[DFT (r2SCAN)] He1 O7 Si2 Y2 in C2, #5: magnetic moment = 0.00 μB/atom